Simulation summary

hexagonal CdS, point defect Mg_i; HSE06 hybrid DFT (remark: a further charge may be stable; a lower state may be missing; this method missed its lab check); most positive stable charge 2 e; lowest stable defect charge state 0.00 e
rutile TiO2, point defect Y_Ti; r²SCAN with HSE06 band edges (remark: this method missed its lab check); most positive stable charge 1 e; lowest stable defect charge state -1 e
3R-MoS2, point defect Co_i; r²SCAN+rVV10 with HSE06 band edges (remark: a lower state may be missing); most positive stable charge 1 e; lowest stable defect charge state -1 e
CdI2-type HfS2, point defect Si_i; r²SCAN+rVV10 with HSE06 band edges (remark: a lower state may be missing; the guest may have taken a host atom's site; a charge may not be stable; a further charge may be stable); most positive stable charge 4 e
cubic BAs (F-43m), point defect Co_B; DD-RSH-CAM (remark: this method missed its lab check); most positive stable charge 0.00 e; lowest stable defect charge state -1 e
ScAl7N8 (Cm), La on Sc's site, an ordered alloy; DD-RSH-CAM (remark: the carriers may be the host's own; a charge may not be stable); most positive stable charge 2 e
cristobalite-like GeSe2 (I-42d), point defect Sn_Se; DD-RSH-CAM; most positive stable charge 2 e; lowest stable defect charge state -2 e
2H-AlN, point defect Au_Al; DD-RSH-CAM; most positive stable charge 2 e; lowest stable defect charge state -2 e
zinc-blende AlAs, point defect Co_i; r²SCAN with HSE06 band edges (remark: a lower state may be missing; a further charge may be stable); most positive stable charge 1 e; lowest stable defect charge state -1 e
HfO2 (hafnium oxide) (Pca21), point defect Mg_i; HSE06 hybrid DFT (remark: the carriers may be the host's own; a lower state may be missing; a further charge may be stable; this method missed its lab check); most positive stable charge 2 e; lowest stable defect charge state 0.00 e
C (Fd-3m), interstitial Cr; HSE06 hybrid DFT (remark: a lower state may be missing; this method missed its lab check); most positive stable charge 2 e; lowest stable defect charge state -1 e
tetragonal PbTiO3, point defect F_i; DD-RSH-CAM (remark: a lower state may be missing; a charge may not be stable; this method missed its lab check); most positive stable charge 3 e
HfZrO4 (hafnium zirconium oxide) (P21), point defect Al_Hf, an ordered alloy; r²SCAN with HSE06 band edges (remark: a further charge may be stable; this method missed its lab check); most positive stable charge 1 e; lowest stable defect charge state -1 e
zinc-blende InP (F-43m), point defect As_In; DD-RSH-CAM; most positive stable charge 2 e; lowest stable defect charge state 0.00 e
wurtzite InN, point defect Ta_i; DD-RSH-CAM (remark: a lower state may be missing; a further charge may be stable; the guest may have taken a host atom's site; this method missed its lab check); most positive stable charge 5 e
As2Se3 (C2/m), point defect Al_i; r²SCAN+rVV10 with HSE06 band edges (remark: a lower state may be missing; a further charge may be stable; a charge may not be stable; this method missed its lab check); most positive stable charge 3 e; lowest stable defect charge state 1 e
C-type Sc2O3, point defect Li_i; DD-RSH-CAM (remark: a lower state may be missing; the carriers may be the host's own; a further charge may be stable; this method missed its lab check); most positive stable charge 1 e; lowest stable defect charge state 0.00 e
InAl7N8 (indium aluminum nitride) (Cm), point defect Sn_In, an ordered alloy; r²SCAN with HSE06 band edges (remark: a further charge may be stable; this method missed its lab check); most positive stable charge 1 e; lowest stable defect charge state 0.00 e
zincite (ZnO), point defect Co_i; r²SCAN with HSE06 band edges (remark: a lower state may be missing; a charge may not be stable; a further charge may be stable); most positive stable charge 3 e
cubic BN, point defect Ni_B; r²SCAN with HSE06 band edges (remark: a charge may not be stable; a further charge may be stable; this method missed its lab check); most positive stable charge 2 e
ZrO2 (zirconium oxide) (P42/nmc), point defect P_Zr; r²SCAN with HSE06 band edges (remark: this method missed its lab check); most positive stable charge 1 e; lowest stable defect charge state -1 e
zinc-blende AlP (F-43m), point defect Zn_Al; HSE06 hybrid DFT (remark: a further charge may be stable; not checked against measurements); most positive stable charge 0.00 e; lowest stable defect charge state -1 e
GeAsSe (Pnna), point defect Cu_i; HSE06 hybrid DFT (remark: a lower state may be missing; a further charge may be stable; this method missed its lab check); most positive stable charge 1 e; lowest stable defect charge state -1 e
Re on W's site beside O on Se's site in free-standing monolayer 2H-WSe2; dielectric-dependent range-separated hybrid r²SCAN; stable charge state, max. 1 e; lowest thermodynamically stable charge state -1 e